Computed values

According to r2SCAN, La₂As₄O₉ [P-1, #2] has a volume of 17 Å³/atom.
At the r2SCAN level, Pd₈AsS₂ [C2/m, #12] shows a volume of 15 Å³/atom.
At the r2SCAN level, B-type AlP3O9 [P21/c] shows a mean Bader charge (Al) of 2.64 e, a mean Bader charge (P) of 3.90 e and a mean Bader charge (O) of -1.59 e.
At the r2SCAN+U level, FrCoVF₆ [C2/m, #12] shows a calculated band gap of 1.6 eV.
At the r2SCAN+rVV10 level, C₁₆H₁₃BrOS [Cc, #9] shows an electron density of states mass of 4.1 m_e, an effective density of conduction states at 300 K of 2.1e+20 per cm³, a distance to the next conduction band of 0.32 eV, a hole mass of 6.0 m_e, a hole density of states mass of 5.2 m_e and an effective density of valence states at 300 K of 3e+20 per cm³.
At the r2SCAN level, Pt₄Cu₃ [R3, #146] shows an energy of formation of -0.1 eV/atom.
At the r2SCAN level, BaLaMg₂ [Pmm2, #25] shows a field gradient Vzz (Ba) of 7.49 ×10²¹ V/m², a field gradient's asymmetry (Ba) of 0.45, a quadrupole coupling size (Ba) of 42.8 MHz, a highest NQR line (Ba) of 22.1 MHz, a field gradient Vzz (La) of 1.67 ×10²¹ V/m² and a field gradient's asymmetry (La) of 0.54.
According to r2SCAN, ScZrS₂ [R3m, #160] has an elastic constant (C11) of 192 GPa, an elastic constant (C12) of 77.7 GPa, an elastic constant (C13) of 93.2 GPa, an elastic constant (C33) of 196 GPa, an elastic constant (C44) of 89.1 GPa and an elastic constant (C14) of -23.6 GPa.
According to r2SCAN+U, Sr2La2MgMnO8 [C2/m] has a shear modulus of 84.4 GPa, a Young's modulus of 211 GPa, a Poisson ratio of 0.25, a density of 5.91 g/cm³, a hydrostatic bulk modulus of 141 GPa and a universal anisotropy index of 0.03.
At the r2SCAN+rVV10 level, Tl₂CeI₆ [R-3, #148] shows a volume of 43 Å³/atom.
According to r2SCAN, W5NiIr4 [P4/mmm] (remark: metallic, and in good metals electrons carry most of the heat) has a bulk over shear modulus of 1.84, a longitudinal sound speed of 5.44 km/s, a transverse sound speed of 3.05 km/s, a mean sound speed of 3.40 km/s, a Debye temperature of 414 K and a minimum lattice thermal conductivity of 1.1 W/(m K).
According to r2SCAN+rVV10, Ba₄SnAs₄ [P4₂/nmc, #137] has a hole mass (in the ab plane) of 0.70 m_e and a hole mass (along c) of 4.7 m_e.
According to r2SCAN, Sc3PS2 [P-3m1] has a states at the Fermi level per eV per atom of its element (Sc 3d) of 0.75, a states at the Fermi level per eV per atom of its element (P 3p) of 0.075 and a states at the Fermi level per eV per atom of its element (S 3p) of 0.065.
According to r2SCAN, K₂Mg₅In₃ [I4/mmm, #139] has a states at the Fermi level of 0.31 per eV per atom.
According to r2SCAN, Ti₂MnRh₃ [P4/mmm, #123] has a shear modulus of 56.4 GPa, a Young's modulus of 154 GPa, a Poisson ratio of 0.36, a density of 8.72 g/cm³, a hydrostatic bulk modulus of 190 GPa and a universal anisotropy index of 2.3.
At the r2SCAN level, BaMg2CoH8 [P-3m1] shows a quadrupole coupling size (Mg) of 4.88 MHz, a highest NQR line (Mg) of 1.46 MHz, a field gradient Vzz (Co) of -2.26 ×10²¹ V/m², a field gradient's asymmetry (Co) of 0.00, a quadrupole coupling size (Co) of 22.9 MHz and a highest NQR line (Co) of 4.91 MHz.
According to r2SCAN, Ba2InSn3 [Fmmm] has a permittivity at 633 nm (ε1) of 1.6 and a permittivity at 633 nm (ε2) of 17.
According to r2SCAN+rVV10, C12H32CuLi2O18 [P1] has a magnetisation of 0.023 T.
According to r2SCAN, Au5Si2Bi2 [P-1] has a states at the Fermi level of 0.30 per eV per atom.
At the r2SCAN level, SrCe(PO₄)₂ [C2/m, #12] shows a nearest neighbours (P–O) of 1.50 Å, a nearest neighbours (Ce–O) of 2.21 Å and a nearest neighbours (Sr–O) of 2.53 Å.
According to r2SCAN, Y2W2O9 [Pbcn] has a mean Bader basin volume (Y) of 12.7 Å³, a mean Bader basin volume (W) of 9.3 Å³ and a mean Bader basin volume (O) of 13.9 Å³.
According to r2SCAN, NaCd₄P₃ [R-3m, #166] has a mean electron mass of 0.08 m_e.
At the r2SCAN level, Hf₂TiRh₃ [Immm, #71] shows a volume of 17 Å³/atom.
At the r2SCAN+rVV10 level, Fr6H5Br [C2/m] shows a volume of 36 Å³/atom.